Simulation summary

ωB97M-V/SMD//B3LYP-D4 predicts that the H2O2-induced oxidation in water of the Si–Ge linkage in a Si(GeH3)(OH)2–GeH3 cluster representing SiGe (oxidation in a single concerted step, etchant 1 M, no additional explicit water) (remark: this method missed its lab check; ωB97M-V's barriers for Ge and SiGe are far above those from measured etch rates) has a Gibbs free energy of activation ΔG‡ at 25 °C for the greatest climb from the reactants or any previously reached minimum of 132.9 kJ mol⁻¹, a lg(k/s⁻¹) per bond from Eyring theory at 25 °C and c(etchant) = 1 mol/L of -10.5 and a log10 k_Eyring (second order, per bond, k in L mol⁻¹ s⁻¹, dilute limit, 25 °C) of -10.5.
HSE06 gives a complex of nitrogen on the oxygen site and scandium on the hafnium site in m-HfO2 (ground-state structure at each charge state q) (remark: the pair may not be bound; the supercell may bias an open shell's anisotropy; its two charges lie on unlike sites or axes; not checked against measurements) a (+1/-2) charge transition level above the VBM at -1.5% hydrostatic volume change of 2.163 eV, a (+1/-2) charge transition level above the VBM at +1.5% hydrostatic volume change of 2.131 eV, a (+1/-2) charge transition level above the VBM at -2% biaxial strain in the (001) plane of 2.234 eV, a (+1/-2) charge transition level above the VBM at +2% biaxial strain in the (001) plane of 2.114 eV, a CTL (+1/-2) referenced to the valence band edge at -1% strain, uniaxial loading along [100] of 2.169 eV and a CTL (+1/-2) referenced to the valence band edge at +1% strain, uniaxial loading along [100] of 2.116 eV.
r2SCAN predicts that ordered Pb-for-Cu substitution (1 per 16 Cu sites) in Cu in Fm-3m (neutral Cu15Pb cell of space group Im-3m, uniaxial tension along [110], other stress components relaxed) has a relative change in volume ΔV/V0 under 1% tensile strain of 0.3 %, a relative change in volume ΔV/V0 under 2.5% tensile strain of 0.6 %, a relative change in volume ΔV/V0 under 5% tensile strain of 1.0 %, a relative change in volume ΔV/V0 under 6.2% tensile strain of 1.1 %, a relative change in volume ΔV/V0 under 6.8% tensile strain of 1.2 % and a relative change in volume ΔV/V0 under 7.5% tensile strain of 1.2 %.
r2SCAN+rVV10 predicts that the etch step (*Si)3SiBr + F(g) → Si-F-Si, with the radical bridging the two atoms whose bond has parted (F• breaking the Si-Si back bond) on Si(111), with one Br on each top Si atom (1.15 nm² cell) (remark: its electronic state is in doubt) has a ZPE(product) − ZPE(separated reactants) of 0.06 eV.
rev-vdW-DF2 predicts that the F penetration TS at NiSi(010) (Ni/Si-terminated) (b < a < c, F at 1.7 atoms/nm², between the surface minimum and the lowest minimum down to 2.15 Å) (remark: the saddle leads to a state with a displaced host atom) has a vertical position of F above the clean surface's outermost atoms of -2.07 Å, a F–Si nearest-neighbour distance of 1.74 Å, a F–Ni nearest-neighbour distance of 2.14 Å and a q_Bader(F) of -0.88 e.
ωB97X-D3(BJ) predicts that the TS for gas-phase protolytic ligand exchange between RuF5 and HN(CH3)2 forming Ru(N(CH3)2)F4 with release of HF (2S+1 = 4) has an interatomic distance R(Ru-F) of the cleaving bond of 2.18 Å, a Mayer bond order (MBO) of the Ru–F bond being broken of 0.37, an interatomic distance R(H-N) of the cleaving bond of 1.61 Å, a Mayer bond order (MBO) of the H–N bond being broken of 0.16, a d(Ru–N) of the forming bond of 1.96 Å and a Mayer bond order of the forming Ru-N bond of 0.91.
HSE06 gives rhenium on the silicon site in beta-Si3N4 in P63/m (charge 0, spin 1/2, about Cs symmetry, nucleus: Si with 4 N at 1.71 to 1.75 Å, 2.98 Å from the atom with the most spin, mean of 2 alike) a N↑ − N↓ in the atom's Voronoi cell of 0.003 electrons, a local p-channel spin population (PAW-sphere projection) of 0.001 electrons and an atomic d spin population ρd (PAW sphere) of 0.002 electrons.
rev-vdW-DF2 gives Ir(EtCp)(chd) adsorbed on Ir(111) precovered with 5.6 CO per nm² (1.61 nm² cell, chd: 1,3-cyclohexadiene) (remark: this method missed its lab check on clean surfaces) an adsorption energy E_ads (negative = bound) of -1.21 eV and an adsorption energy penalty vs. the clean surface (positive = weaker binding) of 0.08 eV.
rev-vdW-DF2 gives Ru(10-11) with N at the transition state for inward diffusion (N overlayer of 4.5 nm⁻² (3/cell), least-bound adatom between its lowest-energy sites at depth ≤ 2.15 Å and at 2.15–4.3 Å, the rest remaining on the surface) a lower of the two N vibrational frequencies perpendicular to the path (host atoms fixed) of 740 1/cm and a N vib. freq. (fixed host, higher of 2 modes ⊥ to path) of 763 1/cm.
r2SCAN predicts that a regular Si-O bond near the interface of amorphous-SiO2-supported orthorhombic Hf0.5Zr0.5O2(100) (0.6 Å into the amorphous SiO2 from interface 1, total charge 0, reaction: Si-O + HCl → Si-Cl + H-O) (remark: one path at one site in one model; not checked against measurements) has a forward barrier height of 2.98 eV, a reverse barrier of 2.01 eV and a reaction energy of 0.97 eV.
HISS predicts that a regular Si-Si bond with added 2 H near the interface of SiO2 on relaxed Si0.25Ge0.75(001) (depth in Si0.25Ge0.75 = 0.7 Å, relative to interface 2) (remark: one site in one model; shallow levels aren't counted) has a q (E_VBM ≤ EF ≤ E_CBM, Si0.25Ge0.75) of 0.00 e.
r2SCAN with HSE06 band edges predicts that niobium on the aluminum site in ordered In0.25Al0.75As in P-43m (atomically ordered alloy) (remark: such peaks were too low in GaN) has a PL peak position for radiative electron capture by the +1 charge state of 1.23 eV.
PBE0-D3(BJ)//ωB97X-D3(BJ) gives the gas-phase ligand exchange Ru(CH3)Cp(CO)2 + Zn(C2H5)2 → Ru(C2H5)Cp(CO)2 + Zn(C2H5)(CH3) (remark: not checked against measurements) a molar reaction enthalpy ΔrH at T = 298 K of -15.7 kJ mol⁻¹.
HSE06//r2SCAN+rVV10 gives the removal of one surface atom as NH3(g) on AlN(0001), with OH on three in four of the top Al atoms and H2O on the rest, after adsorbing 8.0 HF per nm² (1.00 nm² cell) (remark: not checked against measurements; a rebuilt layer, which a real surface needn't reach; an upper bound; the polar slab has an unscreened field; the starting surface has a lower form) a removal energy at the easiest site found, with any ligands taken from the surface of 1.92 eV.
r2SCAN with half a core hole gives an O atom (neighbours Zn at 1.93 Å (which has 4 O), Zn at 1.96 Å (5 O), Zn at 1.99 Å (4 O), Zn at 2.06 Å (4 O)) in amorphous In-Ga-Zn oxide (In:Ga:Zn = 2:1:3) (defect-free, quenched sample 5, 1 eV broadening, energy scale calibrated to ZnO's measured peak) (remark: such values missed their lab check; a learned potential made the glass) an E_onset (O K-edge, σ = 0.25 Mb) of 532.33 eV, an O K-edge XAS centroid (528–548 eV) of 538.66 eV, a photon energy of the 1st of 2 absorption maxima at the oxygen K edge of 536.8 eV and an O K-edge absorption peak energy (2nd of 2 peaks) of 543.9 eV.
HSE06 gives interstitial H near the Ge(001)/Al2O3 interface (interface 2, a-Al2O3 on the lower Ge(001) face, 0.0 Å into the Al2O3, charge +1: bonded to 1 O, charge -1: bonded to 1 Ge) (remark: one site in one model) a net spin moment, q = +1 of 0.00 μB, a minimum bond length at the H atom (H–O bond), charge state +1 of 0.965 Å and an intrinsic atomic orbital charge, H atom, q = +1 of 0.38 e.
r2SCAN+rVV10 gives the reaction O-H* + O-Pd(acac)* → (O)2Pd* + Hacac (later ligand exchange; following O-H* + Pd(acac)2 → O-Pd(acac)* + Hacac; the grafted Pd is bonded to one O and one OH of the surface) on SiO2 (amorphous, OH coverage 4.1 nm⁻²) (calculated in a cell of 1.45 square nanometers) (remark: one patch of a glass that a learned potential made) a zero-point correction to the activation barrier (from the start of the path) of -0.09 eV.
DD-r2SCAN predicts that boron on the beryllium site in wurtzite BeO in P63mc (spin magnetic moments of 1 and 0 μB in charge states -2 and -3, respectively, metastable in charge state -3) (remark: it has rearranged away from the named sites; one charge is never the lowest (negative U)) has a mass-weighted displacement ΔQ between charge states -2 and -3 of 3.49 amu^½ Å and a peak atomic displacement for the -2/-3 charge-state pair of 0.43 Å.
LDA predicts that anatase TiO2 with 2 B for Ti and 1 O vacancy in 12 formula units (lowest arrangement found, stress-free, space group P1, the ideal anatase cell's axes a ≤ b) (remark: the same calculation in r2SCAN+rVV10 missed its lab check) has a soft-mode fraction of the ionic dielectric constant along c of 0.10.
r2SCAN gives a Zn atom (bonded to 4 O; 2.89 Å from the defect) at interstitial H (charge -1; as H on metal; nearest metals Zn at 1.6 Å, Zn at 2.0 Å, Zn at 2.7 Å, Zn at 2.9 Å and Zn at 3.0 Å) in a-GaZnO (Ga:Zn = 1:2) (remark: not checked against measurements; a learned potential made the glass; usually not the lowest form at this charge; includes a lasting rearrangement of the glass; without the cell's charged background, about 0.2 eV higher per unit of positive charge; with the core hole its sign may differ) an initial-state zinc 1s core-electron binding energy minus its mean value in the film without defects of 0.38 eV and a defect-induced initial-state shift in the Zn 1s binding energy of the same atom of 0.09 eV.
DD-RSH-CAM gives ruthenium on the silicon site in ZrSiO4 in I41/amd a distance between Ru and its nearest neighbor O in the +3 charge state of 1.68 Å, a Ru dopant offset from the lattice site at q = +3 of 0.38 Å, a distance between Ru and its nearest neighbor O in the +2 charge state of 1.71 Å, a Ru dopant offset from the lattice site at q = +2 of 0.21 Å, a distance between Ru and its nearest neighbor O in the +1 charge state of 1.78 Å and a Ru dopant offset from the lattice site at q = +1 of 0.00 Å.
rev-vdW-DF2 with HSE06 band edges predicts that boron on the magnesium site in ordered Mg0.5Zn0.5Se in P-4m2 (ordered alloy, chemical potentials referenced to the elemental phases) (remark: not checked against measurements) has a defect formation energy E^f for a mid-gap Fermi level of 3.18 eV and a defect charge state q (EF at midgap) of 1 e.
r2SCAN predicts that an In atom (bonded to 6 O; 3.72 Å from the defect) at an O vacancy holding one H (charge -1; as H on metal; the missing O was bonded to 1 In, 2 Ga and 1 Zn; nearest metals Zn at 2.1 Å, In at 2.2 Å, Ga at 2.2 Å, Ga at 2.8 Å and Zn at 3.1 Å) in amorphous In-Ga-Zn-O (In:Ga:Zn = 1:4:1) (remark: such values missed their lab check, which had only other elements; a learned potential made the glass; it may ionize in a larger cell; metals trap two of the electrons, and in HSE06 such forms are almost never as stable as charge +1) has a ¹¹⁵In NQCC (C_Q) of -44 MHz and a quadrupolar asymmetry of 0.03.
r2SCAN on HSE06 geometries gives a complex of scandium on the silicon site and vanadium on the silicon site in 4H-SiC (4H polytype, charge -1, spin 1/2, on the quasi-cubic site of Si and the quasi-cubic site of Si, about C1 symmetry, nucleus: Si with 4 C at 1.83 to 1.91 Å, 3.09 Å from the atom with the most spin) a N↑ − N↓ in the atom's Voronoi cell of 0.008 electrons.